Simulation summary

DFT-r2SCAN run on cubic MnN (F-43m) finished: ΔEf = -0.4 eV/atom
DFT-r2SCAN run on La3Co (Pnma) finished: ΔEf = 0.0 eV/atom